First-principles data

Crystal & Space group & Case & Theory & Remark & γ$_{surf}$ [J/m2] \\
\hline
Fe$_2$Ir(001) slab & C2/m & slab thickness = 5.8 Å & HSE06 & doubtful: it includes the strain energy of another functional's geometry & 2.44 \\
Cu$_6$TaTi$_2$(10$\bar{1}$0) slab & P6/mmm & slab thickness = 12.6 Å & HISS & doubtful: it includes the strain energy of another functional's geometry & 2.22 \\
Cu$_4$NiPt$_5$(110) slab & P4/mmm & slab thickness = 5.8 Å & PBEsol & - & 2.24 \\
Fr2HgF2Cl2 & I4/mmm & (100) surface, 9.9 Å film & HSE06 & - & 0.15 \\